Relaxed structures from a DFT study of Mo substituting for Si at the coincidence interface of Si-terminated CoSi2(111) with N-terminated WC-type TaN(0001)

They can include metastable forms and reference structures, such as a clean host or a free molecule. Learned potentials proposed many of the starting structures, and made any amorphous part.

A periodic cell (Co35MoN48Si69Ta36), relaxed in r2SCAN with the first 45 atoms held:
189
Lattice="9.3964 3.255 0 -7.5171 6.51 0 -0.7754 0.2275 25.0582" pbc="T T T"
Ta 1.243 6.477 20.294
Ta -1.62 7.061 20.345
Ta -4.402 7.584 20.32
Ta 0.317 9.251 20.282
Ta 0.34 1.654 20.4
Ta -2.516 2.176 20.389
Ta 5.021 3.206 20.403
Ta 2.19 3.766 20.399
Ta -0.641 4.386 20.411
Ta -3.502 4.877 20.402
Ta -6.312 5.417 20.385
Ta 4.037 5.917 20.4
N -1.221 1.073 21.616
N 5.325 4.849 21.649
N 1.466 8.096 21.562
N -2.223 3.815 21.657
N -5.101 4.271 21.656
N -0.349 6.086 21.668
N -5.903 7.038 21.727
N -1.121 8.677 21.718
N 3.455 2.626 21.77
N 0.604 3.313 21.799
N 2.375 5.402 21.755
N -3.159 6.54 21.75
Si 0.085 7.573 22.545
Si -4.241 7.507 22.83
Si 1.646 4.193 22.98
Si -0.588 0.895 23.198
Si -2.207 4.074 23.346
Si 5.314 4.475 23.313
Si 3.679 7.435 23.266
Co -2.213 6.383 23.612
Co -6.064 6.495 23.664
Co 6.92 2.899 23.793
Co 3.489 3.047 23.754
Co 1.75 6.306 23.801
Co -0.223 3.015 23.899
Co -4.011 3.235 24.411
Si -0.274 5.268 24.539
Si -4.089 5.486 24.519
Si 1.522 8.485 24.531
Si -2.158 1.924 24.7
Si 1.625 2.029 24.684
Si 3.479 5.184 24.723
Si -2.314 8.387 24.719
Si -1.393 6.023 0.985
Si 2.332 6.043 1.031
Si -5.222 6.062 0.99
Si 0.398 9.249 1.047
Si 0.46 2.772 1.108
Si 4.194 2.784 1.094
Si 6.045 5.921 1.455
Co -3.306 4.909 1.693
Co 0.447 4.953 1.78
Co 2.313 8.218 1.762
Co -1.422 1.632 1.896
Co 2.335 1.667 1.867
Co 4.142 4.909 1.938
Co -1.474 8.157 1.869
Si 0.464 0.587 2.65
Si -1.409 3.855 2.62
Si -3.336 7.061 2.624
Si 0.445 7.113 2.575
Si 4.159 7.14 2.622
Si 2.272 3.831 2.665
Si 6.059 3.783 2.704
Si -3.328 4.914 4.079
Si 0.427 4.916 4.112
Si 2.318 8.205 4.109
Si -1.468 1.634 4.195
Si 2.291 1.67 4.166
Si 4.152 4.915 4.218
Si -1.475 8.18 4.168
Co 0.451 7.105 4.845
Co -1.455 3.806 4.902
Co -3.366 7.079 4.911
Co 4.197 7.122 4.903
Co 0.424 0.591 4.966
Co 2.267 3.82 4.97
Co 6.025 3.832 4.992
Si -1.438 6.01 5.525
Si 4.151 2.747 5.747
Si -5.24 6.009 5.737
Si 2.31 6.023 5.655
Si 6.047 6.002 5.729
Si 0.412 9.262 5.676
Si 0.411 2.736 5.772
Si 0.46 7.141 7.125
Si -1.454 3.773 7.17
Si 2.28 3.798 7.246
Si 4.146 7.083 7.181
Si -3.422 7.159 7.183
Si 0.388 0.589 7.26
Si 6.001 3.838 7.276
Co -1.453 6.068 7.752
Co 2.327 6 7.958
Co 0.387 9.254 7.982
Co 4.105 2.738 8.127
Co -5.28 5.994 8.123
Co 6.022 6.027 8.109
Co 0.383 2.747 8.209
Si -3.277 4.996 8.312
Si 0.393 5.014 8.434
Si -1.512 8.141 8.744
Si -1.508 1.599 8.848
Si 2.208 8.111 8.814
Si 2.274 1.626 8.93
Si 4.123 4.889 8.852
Si -1.565 5.893 10.033
Si 2.205 5.855 10.23
Si 0.295 9.133 10.201
Si 6.009 5.714 10.348
Si 4.077 2.663 10.447
Co -3.515 4.725 10.41
Si -5.496 5.949 10.383
Si 0.391 2.301 10.499
Co 0.226 4.513 10.538
Co -1.494 7.998 11.061
Co -1.557 1.385 11.197
Co 1.952 7.926 11.173
Co 4.091 4.931 11.274
Co 2.326 1.427 11.506
Si -1.738 3.753 11.55
Si -3.321 6.649 11.588
Si 4.149 7.155 11.632
Si 0.152 6.464 11.661
Si 5.963 3.631 11.982
Mo 1.993 3.843 11.977
Si -7.455 6.616 12.269
N -1.291 8.748 13.107
N -1.206 1.052 13.163
N -2.128 3.815 13.234
N 5.285 4.771 13.164
N -6.049 7.082 13.19
N 1.605 8.252 13.156
N 3.28 2.696 13.276
N -5.026 4.297 13.283
N 2.468 5.318 13.317
N -0.28 6.021 13.268
N -3.151 6.471 13.277
N 0.662 3.288 13.378
Ta -2.513 2.155 14.492
Ta 4.942 3.204 14.545
Ta -3.449 4.856 14.529
Ta 4.073 5.918 14.54
Ta 1.282 6.552 14.523
Ta -1.58 7.077 14.509
Ta -4.429 7.571 14.533
Ta 0.281 9.216 14.515
Ta 0.287 1.667 14.599
Ta -0.63 4.371 14.557
Ta -6.249 5.414 14.561
Ta 2.177 3.783 14.671
N -1.281 1.089 16.015
N -2.203 3.786 16.01
N -5.019 4.316 16.019
N 5.312 4.861 16.011
N -0.317 5.983 16.004
N -3.149 6.498 16.002
N -5.973 7.053 16.035
N 1.56 8.144 16.009
N -1.276 8.676 16.004
N 3.428 2.684 16.063
N 0.6 3.26 16.086
N 2.507 5.434 16.055
Ta 1.239 6.509 17.438
Ta -1.586 7.047 17.433
Ta 0.296 9.225 17.427
Ta 0.292 1.628 17.482
Ta -2.523 2.17 17.455
Ta 4.999 3.248 17.463
Ta 2.178 3.792 17.506
Ta -0.651 4.343 17.475
Ta -3.463 4.87 17.458
Ta -6.277 5.416 17.454
Ta 4.064 5.957 17.471
Ta -4.402 7.579 17.454
N 1.552 8.134 18.846
N -1.261 1.104 18.883
N 3.443 2.703 18.906
N 0.607 3.268 18.927
N -2.215 3.806 18.918
N -5.041 4.327 18.911
N 5.314 4.865 18.914
N 2.495 5.408 18.895
N -0.341 5.975 18.871
N -3.155 6.492 18.882
N -5.977 7.042 18.899
N -1.267 8.673 18.866

A periodic cell (Co35MoN48Si69Ta36), relaxed in r2SCAN with the first 45 atoms held:
189
Lattice="9.3964 3.255 0 -7.5171 6.51 0 -0.7754 0.2275 25.0582" pbc="T T T"
Ta 1.243 6.477 20.294
Ta -1.62 7.061 20.345
Ta -4.402 7.584 20.32
Ta 0.317 9.251 20.282
Ta 0.34 1.654 20.4
Ta -2.516 2.176 20.389
Ta 5.021 3.206 20.403
Ta 2.19 3.766 20.399
Ta -0.641 4.386 20.411
Ta -3.502 4.877 20.402
Ta -6.312 5.417 20.385
Ta 4.037 5.917 20.4
N -1.221 1.073 21.616
N 5.325 4.849 21.649
N 1.466 8.096 21.562
N -2.223 3.815 21.657
N -5.101 4.271 21.656
N -0.349 6.086 21.668
N -5.903 7.038 21.727
N -1.121 8.677 21.718
N 3.455 2.626 21.77
N 0.604 3.313 21.799
N 2.375 5.402 21.755
N -3.159 6.54 21.75
Si 0.085 7.573 22.545
Si -4.241 7.507 22.83
Si 1.646 4.193 22.98
Si -0.588 0.895 23.198
Si -2.207 4.074 23.346
Si 5.314 4.475 23.313
Si 3.679 7.435 23.266
Co -2.213 6.383 23.612
Co -6.064 6.495 23.664
Co 6.92 2.899 23.793
Co 3.489 3.047 23.754
Co 1.75 6.306 23.801
Co -0.223 3.015 23.899
Co -4.011 3.235 24.411
Si -0.274 5.268 24.539
Si -4.089 5.486 24.519
Si 1.522 8.485 24.531
Si -2.158 1.924 24.7
Si 1.625 2.029 24.684
Si 3.479 5.184 24.723
Si -2.314 8.387 24.719
Si -1.393 6.019 0.985
Si 2.331 6.037 1.032
Si -5.222 6.057 0.991
Si 0.398 9.245 1.048
Si 0.459 2.767 1.109
Si 4.194 2.78 1.094
Si 6.046 5.916 1.455
Co -3.304 4.904 1.695
Co 0.444 4.947 1.783
Co 2.312 8.212 1.761
Co -1.421 1.628 1.899
Co 2.335 1.66 1.866
Co 4.14 4.905 1.938
Co -1.475 8.153 1.871
Si -1.411 3.848 2.63
Si -3.335 7.054 2.627
Si 0.443 7.106 2.576
Si 4.159 7.136 2.621
Si 0.463 0.579 2.652
Si 2.272 3.824 2.666
Si 6.059 3.778 2.704
Si -3.328 4.903 4.084
Si 0.424 4.901 4.116
Si 2.313 8.195 4.108
Si -1.467 1.622 4.199
Si 2.292 1.654 4.164
Si 4.148 4.905 4.218
Si -1.475 8.17 4.17
Co 0.449 7.091 4.847
Co -1.456 3.791 4.92
Co -3.367 7.068 4.916
Co 4.191 7.116 4.903
Co 0.426 0.577 4.971
Co 2.266 3.799 4.97
Co 6.023 3.826 4.991
Si -1.439 6.002 5.535
Si 2.306 6.005 5.647
Si 4.154 2.733 5.749
Si -5.238 5.999 5.747
Si 6.036 5.993 5.736
Si 0.408 9.247 5.678
Si 0.412 2.717 5.78
Si 0.464 7.113 7.13
Si -1.458 3.736 7.193
Si 2.28 3.758 7.242
Si -3.401 7.138 7.187
Si 4.129 7.079 7.176
Si 0.393 0.568 7.268
Si 6.004 3.824 7.274
Co -1.439 6.032 7.766
Co 2.333 5.952 7.942
Co 0.391 9.242 7.976
Co 4.123 2.719 8.139
Co -5.271 5.973 8.147
Co 5.974 6.014 8.122
Co 0.389 2.707 8.236
Si -3.267 4.975 8.315
Si 0.4 4.968 8.46
Si -1.488 8.113 8.746
Si -1.55 1.598 8.833
Si 2.202 8.061 8.794
Si 2.296 1.62 8.919
Si 4.101 4.851 8.889
Si -1.557 5.838 10.039
Si 2.176 5.761 10.226
Si 0.316 9.15 10.205
Si 4.122 2.629 10.436
Co -3.577 4.761 10.412
Si 5.903 5.74 10.378
Si -5.522 5.993 10.383
Si 0.411 2.272 10.499
Co 0.261 4.474 10.566
Co -1.459 7.958 11.048
Co 1.942 7.804 11.129
Co -1.654 1.457 11.156
Co 4.011 4.918 11.435
Co 2.392 1.508 11.562
Si -1.785 3.767 11.557
Si -3.286 6.657 11.593
Si 4.115 7.159 11.632
Si 0.151 6.404 11.66
Si 5.926 3.617 11.952
Si 1.841 3.83 12.16
Mo -7.402 6.66 12.264
N 1.605 8.148 13.133
N -1.28 8.759 13.094
N -1.301 1.156 13.173
N 3.261 2.705 13.244
N -2.157 3.833 13.246
N 5.266 4.774 13.153
N 2.462 5.243 13.199
N -5.027 4.311 13.279
N -0.293 5.997 13.269
N -3.137 6.475 13.284
N -5.877 7.136 13.262
N 0.653 3.296 13.374
Ta -2.539 2.174 14.498
Ta 4.947 3.216 14.533
Ta -3.457 4.864 14.535
Ta 4.052 5.914 14.513
Ta 1.277 6.519 14.502
Ta -1.568 7.081 14.51
Ta 0.289 9.225 14.488
Ta 0.293 1.669 14.592
Ta -0.63 4.363 14.563
Ta -6.255 5.405 14.553
Ta -4.391 7.599 14.558
Ta 2.174 3.779 14.693
N -1.278 1.091 16.012
N -2.209 3.79 16.013
N -5.026 4.317 16.01
N 5.301 4.867 16.006
N 2.505 5.432 16.043
N -0.317 5.982 16.001
N -3.137 6.5 16.01
N -5.976 7.054 16.042
N 1.561 8.144 15.993
N -1.269 8.683 15.99
N 3.435 2.692 16.067
N 0.599 3.26 16.088
Ta 1.239 6.512 17.43
Ta -1.582 7.049 17.433
Ta 0.296 9.226 17.418
Ta 0.292 1.63 17.481
Ta -2.525 2.171 17.455
Ta 5.001 3.252 17.461
Ta 2.179 3.795 17.506
Ta -0.653 4.344 17.477
Ta -3.463 4.872 17.46
Ta -6.277 5.418 17.451
Ta 4.062 5.959 17.465
Ta -4.401 7.581 17.46
N 1.551 8.135 18.841
N -1.261 1.104 18.881
N 3.445 2.705 18.906
N 0.607 3.268 18.926
N -2.215 3.806 18.918
N -5.043 4.328 18.908
N 5.314 4.867 18.912
N 2.495 5.411 18.893
N -0.339 5.976 18.87
N -3.154 6.493 18.883
N -5.978 7.042 18.897
N -1.265 8.675 18.863

A periodic cell (Co35MoN48Si69Ta36), relaxed in r2SCAN with the first 45 atoms held:
189
Lattice="9.3964 3.255 0 -7.5171 6.51 0 -0.7754 0.2275 25.0582" pbc="T T T"
Ta 1.243 6.477 20.294
Ta -1.62 7.061 20.345
Ta -4.402 7.584 20.32
Ta 0.317 9.251 20.282
Ta 0.34 1.654 20.4
Ta -2.516 2.176 20.389
Ta 5.021 3.206 20.403
Ta 2.19 3.766 20.399
Ta -0.641 4.386 20.411
Ta -3.502 4.877 20.402
Ta -6.312 5.417 20.385
Ta 4.037 5.917 20.4
N -1.221 1.073 21.616
N 5.325 4.849 21.649
N 1.466 8.096 21.562
N -2.223 3.815 21.657
N -5.101 4.271 21.656
N -0.349 6.086 21.668
N -5.903 7.038 21.727
N -1.121 8.677 21.718
N 3.455 2.626 21.77
N 0.604 3.313 21.799
N 2.375 5.402 21.755
N -3.159 6.54 21.75
Si 0.085 7.573 22.545
Si -4.241 7.507 22.83
Si 1.646 4.193 22.98
Si -0.588 0.895 23.198
Si -2.207 4.074 23.346
Si 5.314 4.475 23.313
Si 3.679 7.435 23.266
Co -2.213 6.383 23.612
Co -6.064 6.495 23.664
Co 6.92 2.899 23.793
Co 3.489 3.047 23.754
Co 1.75 6.306 23.801
Co -0.223 3.015 23.899
Co -4.011 3.235 24.411
Si -0.274 5.268 24.539
Si -4.089 5.486 24.519
Si 1.522 8.485 24.531
Si -2.158 1.924 24.7
Si 1.625 2.029 24.684
Si 3.479 5.184 24.723
Si -2.314 8.387 24.719
Si -1.365 6.011 0.982
Si 2.363 6.031 1.032
Si -5.195 6.052 0.991
Si 0.43 9.236 1.044
Si 0.492 2.759 1.107
Si 4.224 2.775 1.093
Si 6.106 5.905 1.452
Co -3.272 4.892 1.688
Co 0.483 4.942 1.777
Co 2.345 8.202 1.761
Co -1.371 1.612 1.899
Co 2.374 1.657 1.861
Co 4.19 4.905 1.927
Co -1.438 8.142 1.866
Si 0.516 0.568 2.649
Si -1.361 3.84 2.615
Si -3.294 7.042 2.616
Si 0.481 7.098 2.58
Si 4.204 7.128 2.618
Si 2.321 3.821 2.65
Si 6.108 3.767 2.688
Si -3.255 4.885 4.075
Si 0.505 4.897 4.109
Si 2.386 8.179 4.105
Si -1.378 1.609 4.191
Si 2.373 1.65 4.157
Si 4.238 4.903 4.205
Si -1.398 8.149 4.164
Co -1.365 3.783 4.894
Co -3.289 7.044 4.899
Co 0.528 7.076 4.858
Co 4.263 7.101 4.902
Co 0.52 0.559 4.96
Co 2.366 3.809 4.95
Co 6.113 3.811 4.963
Si -1.36 5.981 5.543
Si -3.267 2.731 5.691
Si 0.52 2.712 5.735
Si 4.249 2.715 5.715
Si 2.39 5.996 5.676
Si 0.5 9.235 5.662
Si -5.146 5.976 5.751
Si 0.568 7.108 7.146
Si 0.528 0.541 7.239
Si -1.317 3.738 7.158
Si 2.424 3.792 7.219
Si 6.125 3.805 7.237
Si 4.234 7.047 7.181
Si -3.258 7.094 7.155
Co -1.313 6.004 7.787
Co -3.278 2.733 8.04
Co 2.419 5.969 8.002
Co 0.514 9.252 7.955
Co 0.573 2.703 8.142
Co 4.27 2.689 8.078
Co -5.146 5.937 8.175
Si -3.145 4.935 8.313
Si 0.522 4.933 8.527
Si -1.364 1.639 8.729
Si -1.35 8.11 8.713
Si 2.483 1.588 8.785
Si 4.228 4.84 8.832
Si 2.298 8.078 8.832
Si -1.465 5.842 10.029
Si 0.416 9.272 10.164
Si 2.287 5.755 10.297
Si 6.084 5.762 10.27
Si 0.821 2.22 10.391
Si 4.316 2.64 10.419
Co -3.531 4.804 10.41
Si -5.449 6.003 10.436
Co 0.266 4.337 10.647
Co -1.237 1.693 11.005
Co -1.262 7.964 11.029
Co 4.245 4.856 11.205
Co 1.918 7.889 11.175
Co 2.527 1.484 11.642
Si -1.822 3.861 11.591
Si -3.168 6.69 11.566
Si 4.128 7.122 11.614
Si 0.233 6.322 11.693
Mo 6.333 3.749 12.123
Si 1.989 3.871 12.212
Si -7.427 6.606 12.216
N -1.23 1.073 13.07
N -1.308 8.605 13.14
N 3.228 2.736 13.203
N 5.171 4.879 13.163
N -6.062 7.098 13.181
N 1.585 8.26 13.169
N -2.187 3.81 13.264
N -5.058 4.295 13.272
N 2.398 5.297 13.312
N -0.299 5.985 13.291
N -3.147 6.473 13.264
N 0.662 3.32 13.357
Ta -2.535 2.166 14.516
Ta 4.929 3.218 14.513
Ta -3.484 4.868 14.532
Ta 4.018 5.931 14.537
Ta 1.254 6.554 14.536
Ta -1.595 7.063 14.521
Ta -4.45 7.592 14.517
Ta 0.27 9.226 14.514
Ta 0.277 1.683 14.575
Ta -0.647 4.354 14.566
Ta -6.273 5.422 14.557
Ta 2.158 3.782 14.716
N -1.293 1.097 16.017
N -2.226 3.791 16.011
N -5.041 4.325 16.018
N 5.294 4.867 16.011
N -0.329 5.978 16.013
N -3.167 6.506 15.996
N -5.985 7.066 16.023
N 1.544 8.153 16.006
N -1.288 8.687 16.002
N 3.423 2.683 16.056
N 0.586 3.259 16.089
N 2.484 5.436 16.065
Ta 1.227 6.513 17.444
Ta -1.597 7.051 17.436
Ta 0.286 9.23 17.427
Ta 0.281 1.63 17.479
Ta -2.536 2.174 17.459
Ta 4.989 3.252 17.459
Ta 2.169 3.794 17.512
Ta -0.663 4.345 17.48
Ta -3.477 4.875 17.46
Ta -6.288 5.423 17.453
Ta 4.053 5.962 17.473
Ta -4.412 7.583 17.451
N 1.546 8.138 18.845
N -1.267 1.106 18.883
N 3.44 2.704 18.904
N 0.6 3.268 18.928
N -2.223 3.808 18.918
N -5.048 4.33 18.91
N 5.308 4.866 18.913
N 2.49 5.41 18.897
N -0.347 5.977 18.873
N -3.161 6.495 18.881
N -5.982 7.045 18.897
N -1.273 8.677 18.865

A periodic cell (Co35MoN48Si69Ta36), relaxed in r2SCAN with the first 45 atoms held:
189
Lattice="9.3964 3.255 0 -7.5171 6.51 0 -0.7754 0.2275 25.0582" pbc="T T T"
Ta 1.243 6.477 20.294
Ta -1.62 7.061 20.345
Ta -4.402 7.584 20.32
Ta 0.317 9.251 20.282
Ta 0.34 1.654 20.4
Ta -2.516 2.176 20.389
Ta 5.021 3.206 20.403
Ta 2.19 3.766 20.399
Ta -0.641 4.386 20.411
Ta -3.502 4.877 20.402
Ta -6.312 5.417 20.385
Ta 4.037 5.917 20.4
N -1.221 1.073 21.616
N 5.325 4.849 21.649
N 1.466 8.096 21.562
N -2.223 3.815 21.657
N -5.101 4.271 21.656
N -0.349 6.086 21.668
N -5.903 7.038 21.727
N -1.121 8.677 21.718
N 3.455 2.626 21.77
N 0.604 3.313 21.799
N 2.375 5.402 21.755
N -3.159 6.54 21.75
Si 0.085 7.573 22.545
Si -4.241 7.507 22.83
Si 1.646 4.193 22.98
Si -0.588 0.895 23.198
Si -2.207 4.074 23.346
Si 5.314 4.475 23.313
Si 3.679 7.435 23.266
Co -2.213 6.383 23.612
Co -6.064 6.495 23.664
Co 6.92 2.899 23.793
Co 3.489 3.047 23.754
Co 1.75 6.306 23.801
Co -0.223 3.015 23.899
Co -4.011 3.235 24.411
Si -0.274 5.268 24.539
Si -4.089 5.486 24.519
Si 1.522 8.485 24.531
Si -2.158 1.924 24.7
Si 1.625 2.029 24.684
Si 3.479 5.184 24.723
Si -2.314 8.387 24.719
Si -5.211 6.047 0.991
Si -1.381 6.009 0.982
Si 2.346 6.026 1.035
Si 0.413 9.234 1.046
Si 0.474 2.756 1.108
Si 4.207 2.77 1.094
Si 6.073 5.898 1.452
Co -3.289 4.886 1.687
Co 0.461 4.937 1.781
Co 2.327 8.199 1.764
Co -1.396 1.61 1.902
Co 2.351 1.65 1.866
Co 4.163 4.894 1.937
Co -1.458 8.14 1.869
Si -1.387 3.833 2.621
Si -3.317 7.035 2.616
Si 0.461 7.095 2.579
Si 4.18 7.12 2.621
Si 0.486 0.563 2.659
Si 2.292 3.814 2.658
Si 6.082 3.763 2.7
Si -3.295 4.876 4.077
Si 0.462 4.888 4.115
Si 2.346 8.169 4.112
Si -1.424 1.6 4.199
Si 2.323 1.634 4.164
Si 4.186 4.885 4.218
Si -1.442 8.143 4.167
Co -1.41 3.775 4.906
Co -3.336 7.034 4.897
Co 0.483 7.069 4.856
Co 4.226 7.089 4.904
Co 0.468 0.545 4.979
Co 2.305 3.786 4.963
Co 6.064 3.802 4.981
Si -1.413 5.977 5.539
Si 4.195 2.698 5.723
Si 2.346 5.981 5.676
Si 6.088 5.973 5.713
Si 0.447 9.224 5.684
Si 0.458 2.692 5.761
Si -5.194 5.966 5.756
Si 0.515 7.089 7.138
Si -1.383 3.718 7.179
Si 2.337 3.75 7.234
Si 4.18 7.034 7.185
Si -3.346 7.087 7.167
Si 0.457 0.525 7.27
Si 6.062 3.783 7.258
Co -1.381 6.003 7.777
Co 2.371 5.929 8.002
Co 0.443 9.213 7.989
Co 4.181 2.666 8.078
Co 6.076 5.978 8.071
Co 0.466 2.681 8.197
Co -5.21 5.931 8.169
Si -3.209 4.931 8.315
Si 0.433 4.931 8.518
Si -1.436 8.091 8.741
Si -1.451 1.575 8.83
Si 4.215 4.808 8.823
Si 2.248 8.059 8.841
Si 2.366 1.581 8.921
Si -1.538 5.832 10.044
Si 0.329 9.172 10.226
Si 6.046 5.717 10.313
Si 4.167 2.599 10.397
Co -3.559 4.75 10.41
Mo 2.237 5.697 10.368
Si -5.504 5.962 10.429
Si 0.526 2.25 10.453
Co 0.237 4.441 10.649
Co -1.44 7.967 11.042
Co -1.471 1.478 11.187
Co 4.225 4.779 11.203
Co 1.968 7.924 11.178
Co 2.393 1.443 11.536
Si -1.822 3.798 11.585
Si -3.267 6.65 11.584
Si 4.122 7.09 11.64
Si 0.15 6.472 11.698
Si 6.069 3.627 11.979
Si 2.018 3.819 12.215
Si -7.454 6.61 12.263
N -1.203 1.068 13.147
N 5.287 4.769 13.132
N -1.285 8.751 13.101
N 3.227 2.738 13.205
N -6.051 7.09 13.18
N 1.603 8.254 13.162
N 0.672 3.327 13.342
N -2.167 3.828 13.261
N -5.031 4.285 13.281
N 2.426 5.322 13.307
N -0.299 6.029 13.289
N -3.154 6.478 13.276
Ta -2.523 2.159 14.496
Ta 4.934 3.218 14.526
Ta -3.47 4.865 14.538
Ta 4.055 5.914 14.531
Ta 1.269 6.551 14.537
Ta -1.595 7.087 14.517
Ta -4.443 7.596 14.515
Ta 0.278 9.229 14.516
Ta 0.29 1.686 14.579
Ta -0.633 4.371 14.556
Ta -6.255 5.415 14.557
Ta 2.164 3.8 14.709
N -1.282 1.098 16.011
N -2.214 3.791 16.011
N -5.029 4.319 16.02
N 5.304 4.865 16.008
N -0.328 5.986 16.01
N -3.158 6.508 15.997
N -5.977 7.064 16.026
N 1.556 8.153 16.01
N -1.281 8.687 15.997
N 3.426 2.688 16.059
N 0.591 3.268 16.088
N 2.499 5.441 16.067
Ta 1.233 6.516 17.442
Ta -1.592 7.053 17.434
Ta -4.406 7.584 17.45
Ta 0.292 9.231 17.425
Ta 0.288 1.633 17.477
Ta -2.528 2.174 17.454
Ta 4.996 3.253 17.459
Ta 2.174 3.796 17.51
Ta -0.658 4.347 17.476
Ta -3.468 4.875 17.459
Ta -6.281 5.424 17.452
Ta 4.06 5.962 17.471
N 1.55 8.139 18.845
N -1.263 1.107 18.882
N 3.442 2.705 18.905
N 0.603 3.269 18.928
N -2.218 3.808 18.918
N -5.044 4.33 18.91
N 5.312 4.867 18.913
N 2.493 5.411 18.896
N -0.344 5.978 18.872
N -3.158 6.496 18.881
N -5.979 7.046 18.896
N -1.27 8.677 18.865

A periodic cell (Co35MoN48Si69Ta36), relaxed in r2SCAN with the first 45 atoms held:
189
Lattice="9.3964 3.255 0 -7.5171 6.51 0 -0.7754 0.2275 25.0582" pbc="T T T"
Ta 1.243 6.477 20.294
Ta -1.62 7.061 20.345
Ta -4.402 7.584 20.32
Ta 0.317 9.251 20.282
Ta 0.34 1.654 20.4
Ta -2.516 2.176 20.389
Ta 5.021 3.206 20.403
Ta 2.19 3.766 20.399
Ta -0.641 4.386 20.411
Ta -3.502 4.877 20.402
Ta -6.312 5.417 20.385
Ta 4.037 5.917 20.4
N -1.221 1.073 21.616
N 5.325 4.849 21.649
N 1.466 8.096 21.562
N -2.223 3.815 21.657
N -5.101 4.271 21.656
N -0.349 6.086 21.668
N -5.903 7.038 21.727
N -1.121 8.677 21.718
N 3.455 2.626 21.77
N 0.604 3.313 21.799
N 2.375 5.402 21.755
N -3.159 6.54 21.75
Si 0.085 7.573 22.545
Si -4.241 7.507 22.83
Si 1.646 4.193 22.98
Si -0.588 0.895 23.198
Si -2.207 4.074 23.346
Si 5.314 4.475 23.313
Si 3.679 7.435 23.266
Co -2.213 6.383 23.612
Co -6.064 6.495 23.664
Co 6.92 2.899 23.793
Co 3.489 3.047 23.754
Co 1.75 6.306 23.801
Co -0.223 3.015 23.899
Co -4.011 3.235 24.411
Si -0.274 5.268 24.539
Si -4.089 5.486 24.519
Si 1.522 8.485 24.531
Si -2.158 1.924 24.7
Si 1.625 2.029 24.684
Si 3.479 5.184 24.723
Si -2.314 8.387 24.719
Si -1.416 6.018 0.987
Si 2.307 6.032 1.032
Si -5.245 6.053 0.987
Si 0.376 9.245 1.05
Si 0.437 2.768 1.109
Si 4.174 2.775 1.097
Si 6.005 5.913 1.453
Co -3.334 4.901 1.69
Co 0.416 4.946 1.783
Co 2.286 8.208 1.76
Co -1.456 1.634 1.893
Co 2.309 1.655 1.865
Co 4.108 4.896 1.939
Co -1.497 8.151 1.873
Si 0.427 0.577 2.634
Si -1.447 3.85 2.627
Si -3.364 7.05 2.616
Si 0.415 7.102 2.584
Si 4.126 7.129 2.614
Si 2.235 3.82 2.663
Si 6.025 3.775 2.707
Si -3.382 4.901 4.079
Si 0.364 4.903 4.117
Si 2.257 8.181 4.107
Si -1.539 1.63 4.195
Si 2.234 1.65 4.165
Si 4.091 4.881 4.216
Si -1.527 8.162 4.176
Co 0.346 0.577 4.939
Co -1.524 3.802 4.914
Co -3.415 7.066 4.901
Co 0.386 7.086 4.862
Co 4.139 7.083 4.89
Co 2.202 3.796 4.961
Co 5.963 3.815 4.999
Si -1.507 5.996 5.583
Si -5.302 5.985 5.67
Si 2.244 5.997 5.653
Si 5.985 5.984 5.749
Si 0.346 9.239 5.687
Si 0.332 2.722 5.765
Si 4.084 2.724 5.756
Si 0.363 7.091 7.14
Si 0.267 0.573 7.233
Si -1.557 3.771 7.191
Si 2.198 3.77 7.228
Si 4.075 7.047 7.17
Si -3.493 7.122 7.178
Si 5.915 3.807 7.28
Co -1.555 6.034 7.839
Co -5.401 5.973 7.979
Co 2.246 5.956 7.952
Co 0.285 9.21 8
Co 5.944 5.99 8.144
Co 0.29 2.721 8.174
Co 4.004 2.712 8.162
Si -3.437 4.982 8.393
Si 0.312 4.964 8.479
Si -1.615 8.125 8.81
Si 2.138 8.074 8.783
Si -1.592 1.553 8.863
Si 2.146 1.55 8.886
Si 4.051 4.866 8.887
Si -1.546 5.839 10.108
Si -5.462 5.821 10.241
Si 2.164 5.851 10.225
Si 0.272 9.075 10.238
Si 0.287 2.311 10.445
Si 5.948 5.681 10.399
Co -3.45 4.671 10.501
Mo 3.893 2.611 10.571
Co 0.319 4.517 10.6
Co -1.539 7.988 11.107
Co -1.596 1.344 11.22
Co 1.979 7.886 11.175
Co 2.107 1.265 11.318
Co 3.99 4.936 11.315
Si -1.679 3.684 11.583
Si -3.364 6.65 11.596
Si 4.16 7.159 11.646
Si 0.162 6.498 11.664
Si 5.913 3.614 12.011
Si 2.011 3.802 12.198
Si -7.454 6.609 12.255
N 1.629 8.26 13.137
N -1.187 1.052 13.17
N 3.329 2.753 13.246
N 5.322 4.771 13.215
N 2.49 5.285 13.242
N -6.027 7.083 13.167
N -1.269 8.751 13.151
N 0.706 3.307 13.332
N -2.116 3.806 13.25
N -5.004 4.31 13.287
N -0.266 6.025 13.261
N -3.163 6.483 13.282
Ta -2.495 2.163 14.504
Ta -0.598 4.375 14.547
Ta -3.432 4.865 14.536
Ta 4.08 5.921 14.532
Ta 1.302 6.538 14.509
Ta -1.568 7.078 14.51
Ta -4.418 7.597 14.516
Ta 0.305 9.216 14.522
Ta 0.312 1.675 14.572
Ta 4.962 3.217 14.573
Ta -6.237 5.42 14.556
Ta 2.198 3.794 14.7
N -1.263 1.095 16.013
N -2.189 3.791 16.012
N -5.009 4.321 16.015
N 5.323 4.872 16.023
N -0.304 5.983 16.001
N -3.139 6.506 15.999
N -5.962 7.061 16.028
N 1.573 8.143 16.003
N -1.26 8.676 16.01
N 3.442 2.69 16.073
N 0.611 3.266 16.083
N 2.519 5.441 16.053
Ta 1.247 6.513 17.434
Ta -1.577 7.049 17.433
Ta 0.307 9.227 17.427
Ta 0.301 1.631 17.475
Ta -2.514 2.174 17.458
Ta 5.009 3.251 17.471
Ta 2.186 3.796 17.507
Ta -0.643 4.345 17.472
Ta -3.454 4.873 17.458
Ta -6.269 5.421 17.451
Ta 4.073 5.963 17.471
Ta -4.395 7.582 17.45
N 1.558 8.136 18.845
N -1.254 1.106 18.883
N 3.447 2.704 18.907
N 0.611 3.269 18.926
N -2.209 3.808 18.918
N -5.037 4.33 18.91
N 5.319 4.867 18.916
N 2.5 5.411 18.895
N -0.336 5.976 18.869
N -3.151 6.494 18.881
N -5.972 7.044 18.896
N -1.261 8.673 18.867
